Crystal; Symmetry; Method; Remark; Top optical phonon [cm-1]
YAgAs; P-6m2; PBEsol; without LO-TO splitting; 234
Re₂S₂SeTe; P3m1, No. 156; rVV10; without LO-TO splitting; 366